| crystal | symmetry | theory | static refractive index n(0) | electronic contribution to the dielectric constant | refractive index at 589 nm | zero-frequency electronic birefringence Δn(0) | birefringence at a wavelength of 589 nm | Abbe number (ν_d) |
|---|---|---|---|---|---|---|---|---|
| ClF₆HK₂ | P1̄, No. 2 | r2SCAN shifted to the HSE06 gap | 1.54 | 2.38 | 1.56 | 0.271 | 0.294 | 38 |